Calculated properties

At the GGA-PBE level, Ca₂TiMnO₆ in No. 225 (same cell size and shape as Sr₂TiMnO₆) shows an effective mass of electrons of 0.55 m₀.